When the band of the bend of OH bonded to Ru and Si (one mode per cell) at the reacting site after the step O-Ru(C5H5)* + HCOOH → O-Ru(O2CH)* + CpH (earlier: RuCp2 binds at O-H and loses Cp as CpH) on OH-terminated α-cristobalite SiO2(101) with 4.9 single Si-OH groups per nm² (lateral cell size 1.6 nm²) is calculated with rev-vdW-DF2 (remark: such values missed their lab check in r2SCAN+rVV10; the product may have lower forms), the harmonic frequency ω is 1009 cm⁻¹.
We ran rev-vdW-DF2 on the band of the symmetric stretch of H bonded to Mo and Si (mixed with the antisymmetric stretch of H bonded to Mo and Si; one mode per cell) at the reacting site after the step SiH2Cl* → SiH2* + Cl* (earlier: SiH2Cl2 dissociates at its bond to Cl) on pristine Mo(110) (lateral cell size 1.1 nm²) (remark: such values missed their lab check in r2SCAN+rVV10; the product may have lower forms) and found that its harmonic frequency ω is 1525 cm⁻¹.
When a gain peak (mostly the C-O stretch of CO bonded to Mo; the lower in wavenumber of 2 such) in the infrared difference spectrum (after less before, reacting groups only, field normal to the surface, 20 cm-1 line width) of the step Mo(CO)6 → Mo(CO)5* + CO* on pristine Al(111) (lateral cell size 1.1 nm²) is calculated with r2SCAN+rVV10 (remark: such values missed their lab check in r2SCAN+rVV10; the product may have lower forms), the harmonic frequency ω is 2035 cm⁻¹.
We ran DFT-PBEsol on the band of the antisymmetric C-H stretch of CH3 bonded to C (2 modes per cell) at the reacting site after the step N-H* + Ru(EtCp)(dmpd) → N-Ru(EtCp)* + Hdmpd (dmpd = 2,4-dimethylpentadienyl) on NH2/NH-terminated β-Si3N4(0001) (6.0 NH2 nm⁻², 6.0 NH nm⁻²) (lateral cell size 1.5 nm²) (remark: such values missed their lab check in r2SCAN+rVV10; the product may have lower forms) and found that its intensity-weighted mean harmonic frequency is 3025 cm⁻¹.
When a gain peak (mostly the antisymmetric Si-H stretch of SiH2 bonded to two O) in the infrared difference spectrum (after less before, reacting groups only, field normal to the surface, 20 cm-1 line width) of the step O-SiH2(NEt2)* + H2O → O-SiH2(OH)* + HNEt2 (earlier: SiH2(NEt2)2 binds at O-H and loses NEt2 as HNEt2) on amorphous InGaZnO4 with 6.9 OH per nm² (1.2 nm² cell) is calculated with r2SCAN+rVV10 (remark: such values missed their lab check in r2SCAN+rVV10; one small patch, and a learned potential made the glass; the product may have lower forms), the harmonic frequency ω is 2114 cm⁻¹.
We ran DFT-PBEsol on Nb on W's site next to O on Se's site in 2H-WSe2 in P63/mmc (2H polytype, at the measured lattice, charge -1, Cs symmetry, local vibrational mode: the highest of 5) and found that its harmonic frequency ω is 512 cm⁻¹.
We ran DFT-r2SCAN on the Sr_Hf–H_i center in ferroelectric orthorhombic HfO2 (charge -3, C1 symmetry, local vibrational mode: the 2nd highest of 3) and found that its harmonic frequency ω is 1291 cm⁻¹ and its harmonic wavenumber with deuterium substituted for the hydrogen atom of the defect is 935 cm⁻¹.
When a loss peak (mostly the Ge-H stretch of GeH bonded to Ge and two Si) in the infrared difference spectrum (after less before, reacting groups only, field normal to the surface, 20 cm-1 line width) of the step CH3* + H* → CH4(g) (at two bonded surface atoms (Ge-CH3 and Ge-H)) on otherwise H-covered Si(110) (1.3 nm² cell) is calculated with r2SCAN+rVV10 (remark: the product may have lower forms), the harmonic frequency ω is 2058 cm⁻¹.
We ran HSE06 at r2SCAN's lattice on the B_Ga–N_i center in wurtzite GaN (charge +3, Cs symmetry, local vibrational mode: the 3rd highest of 13) and found that its harmonic frequency ω is 1237 cm⁻¹.
We ran PBEsol at r2SCAN's lattice on the Ga_Sb–H_i center in zinc-blende GaSb (charge -1, Cs but nearly C3v symmetry, local vibrational mode: the highest of 5, an asymmetric Ga-H-Ga stretch) (remark: rough, as the stretch pulls hard on its neighbours) and found that its harmonic vibrational frequency (64-site supercell, single k-point) is 1818 cm⁻¹.
We ran DFT-r2SCAN on the Mg_Al–Si_Al center in rhombohedral perovskite LaAlO3 (charge 0, C1 symmetry, local vibrational mode: the only one, mostly of atoms other than the defect's Si) (remark: its lab check passed, but had no case like this; may lie within the host's longitudinal optical band) and found that its harmonic frequency ω is 783 cm⁻¹, its wavenumber ν̃ in the harmonic approximation (Si-30 replacing Si-28 on the defect's Si site) is 781 cm⁻¹ and its harmonic LVM frequency with one ¹⁶O located 1.75 Å from the defect Si replaced by ¹⁸O is 776 cm⁻¹.
When the band of the C-H stretch of CH3 bonded to C (one mode per cell) at the reacting site after the step Hf(NEtMe)4 → Hf(NEtMe)3* + NEtMe* on adsorbate-free Ge(100) with tilted dimers in a p(2×2) arrangement (lateral cell size 1.3 nm²) is calculated with r2SCAN+rVV10 (remark: the product may have lower forms), the harmonic frequency ω is 3068 cm⁻¹, the anharmonic wavenumber estimated from a Morse potential is 2935 cm⁻¹ and the harmonic frequency with H replaced by D is 2263 cm⁻¹.
We ran r2SCAN+rVV10 on the band of the bend of CH bonded to two C and Co (mixed with the bend of CH bonded to two C; the 2nd highest in wavenumber of 3 such; 2 modes per cell) at the reacting site after the step aniline → NHPh* + H* (aniline dissociates at a bond to H) on pristine Co(0001) (lateral cell size 0.8 nm²) (remark: such values missed their lab check in r2SCAN+rVV10; the product may have lower forms) and found that its intensity-weighted mean harmonic frequency is 1112 cm⁻¹ and its harmonic frequency with H replaced by D is 815 cm⁻¹.
We ran r2SCAN+rVV10 on the band of the O-H stretch of weakly hydrogen-bonded OH bonded to Si (2 modes per cell) at the reacting site after the step O-H* + SiMe3(NMe2) → O-SiMe3* + HNMe2 on Si0.5Ge0.5(100) surface with OH on the dimer Si and H on the dimer Ge, in a zigzag pattern along each row (lateral cell size 1.2 nm²) (remark: one random arrangement of the alloy; the product may have lower forms) and found that its intensity-weighted mean harmonic frequency is 3760 cm⁻¹ and its harmonic frequency with H replaced by D is 2737 cm⁻¹.
When the band of the O-H stretch of hydrogen-bonded OH bonded to two Al (the 3rd highest in wavenumber of 4 such; one mode per cell) at the reacting site after the step O-H* + (O)2HfCl2* → (O)3HfCl* + HCl (earlier: HfCl4 binds at O-H and loses Cl as HCl, then the grafted group loses Cl as HCl to another O-H) on hydroxyl-covered (0001) face of alpha-Al2O3 with 15.3 bridged OH groups/nm² (lateral cell size 1.4 nm²) is calculated with DFT-PBEsol (remark: such values missed their lab check in r2SCAN+rVV10; the product may have lower forms), the harmonic frequency ω is 3519 cm⁻¹.
We ran DFT-r2SCAN on the Ga_Si–Mg_Si center in 4H-SiC (4H polytype, charge 0, Cs symmetry, local vibrational mode: the highest of 3, mostly of atoms other than the defect's Mg, in a phonon gap) (remark: its lab check passed, but had no case like this) and found that its harmonic frequency ω is 665 cm⁻¹, its harmonic frequency with ²⁶Mg replacing ²⁴Mg at the defect's Mg site is 663 cm⁻¹ and its wavenumber ν̃ in the harmonic approximation (C-13 rather than C-12 at a site 2.10 Å away from the defect's Mg) is 651 cm⁻¹.